When Ti2Si3 in Fmmm, orthorhombic is calculated with DFT-PBEsol, the weighted surface energy γ̄ (Wulff shape) is 1.67 J m⁻², the area fraction of the dominant facet family in the Wulff shape is 36 %, the Wulff shape flatness is 1.1, the elongation of the Wulff shape is 1.17, the sphericity of the Wulff shape is 0.95 and the energy of formation of a 5 nm nanocrystal is -0.450 eV per atom. When the Gd4C2Cl5 (011) surface in Immm, orthorhombic is calculated with DFT-r2SCAN, the work function is 3.59 eV. We ran r2SCAN+rVV10 on Bi2MgTiO6 in P21/c and found that its formation energy per atom is -2.31 eV per atom. We ran optB86b-vdW on ZrTaS4 in P2/m, monoclinic and found that its V/N is 20.6 Å3/atom. When Hf3SiN2 in P6_3/mmc, hexagonal is calculated with DFT-r2SCAN, the V/N is 13.6 Å3/atom. We ran DFT-r2SCAN on SrCu2Ge2 in I4/mmm, tetragonal and found that its shear modulus is 48 GPa and its Young modulus is 121 GPa. We ran r2SCAN+rVV10 on AgCd2GaSe4 in Cm, monoclinic and found that its bulk modulus B is 51 GPa. We ran DFT-r2SCAN on La3AlSe6 in Cmc2_1, orthorhombic and found that its magnetic moment per atom is 0.00 μ_B/atom. When Hf12Zn12SiN4 in F-43m, cubic (non-spin-polarized) is calculated with DFT-r2SCAN, the mass density is 11.35 g/cm3, the E_coh per atom is 4.74 eV per atom and the DOS at the Fermi level is 0.411 per eV per atom. We ran r2SCAN+rVV10 on Zn2SiO4-III in Pnma and found that its calculated bandgap is 3.34 eV. Experimentally, Zn2SiO4 (willemite, R-3) has a band gap of 5.4 eV. When AcNiSn in Pnma, orthorhombic is calculated with DFT-r2SCAN, the bulk modulus B is 63 GPa. We ran r2SCAN, harmonic on ScTi2N3 in C2/m, monoclinic (element: Ti) and found that its RMS displacement of Ti along one axis at 298 K (r2SCAN) is 0.059 Å. We ran DFT-r2SCAN on a neutral Pd vacancy (V_Pd) in La3Pd4Ge4 in Immm, orthorhombic (Pd-rich conditions) and found that its formation enthalpy is 1.68 eV. We ran DFT-r2SCAN on HfZn4 in Imma, orthorhombic and found that its magnetic moment per atom is 0.00 μ_B/atom. When Fe7GaAl4 in P4/mmm, tetragonal is calculated with DFT-r2SCAN, the magnetic moment per atom is 0.59 μ_B/atom. We ran r2SCAN+U on Zn2Co3O8 in P6_3mc, hexagonal and found that its bulk modulus B is 179 GPa. We ran DFT-r2SCAN on Ni2O3 in R-3 and found that its mass density is 6.14 g/cm3 and its E_coh per atom is 4.65 eV per atom. In the lab, Ni2O3 (phase not stated) shows a density of 4.83 g/cm³. We ran HSE06, as a correction to r2SCAN+rVV10 on the Ga2SiTe (110) surface in I-42d, tetragonal and found that its HSE06-calculated ionization energy (IE) is 5.08 eV and its EA (HSE06) is 3.66 eV. We ran DFT-r2SCAN on Ca4SeS3 in Pm-3m, cubic and found that its bulk modulus B is 59 GPa. When Bi4CdTe7 in P-3m1, trigonal is calculated with optB86b-vdW, the mass density is 7.61 g/cm3 and the decomposition energy ΔEd (compound minus competing phases) is 8 meV atom⁻¹. When Ag2GaAlO4 in Pc, monoclinic is calculated with DFT-HSE06, the calculated Eg^dir is 2.31 eV, the calculated Eg (with SOC) is 2.11 eV, the mass density is 5.87 g/cm3 and the decomposition energy ΔEd (compound minus competing phases) is 46 meV atom⁻¹. When the Li2BaAu3 (10-10) surface in P6/mmm, hexagonal is calculated with r2SCAN+rVV10, the surface energy is 0.75 J m⁻². We ran DFT-HSE06 on CsYCdTe3 in Cmcm, orthorhombic and found that its calculated Eg^dir is 2.33 eV and its calculated Eg (with SOC) is 2.04 eV. When Zn16MnHf15O48 in R3, rhombohedral is calculated with DFT-r2SCAN, the shear modulus is 78 GPa and the Young modulus is 206 GPa.